DFT results

| Formula | Space group | Functional | Remark | Energy of mixing from Li2GeS3 and Li2SiS3 in the Imm2 structure [meV/atom] |
|---|---|---|---|---|
| Li4SiGeS6 | Cm | HSE | doubtful: it includes the strain energy of another functional's geometry | -0.861 |